DFT results

## diamond-cubic germanium [Fd-3m], pair made of substitutional B and H in an interstitial position, at the measured lattice, charge 0
DFT-r2SCAN results
average Bader charge of 3 Ge atoms 2.4 Å from the defect center (lower-valued of 2 types at that distance): 0.12 e
Bader charge of one Ge atom 2.4 Å from the defect center (higher value of the 2 types at that distance): 0.20 e
average partial charge from Bader analysis of 3 germanium atoms 3.8 Å away from the defect center: -0.01 e
average partial charge from Bader analysis of 4 germanium atoms 3.9 Å away from the defect center: -0.01 e
average partial charge from Bader analysis of 3 germanium atoms 4.3 Å away from the defect center: -0.01 e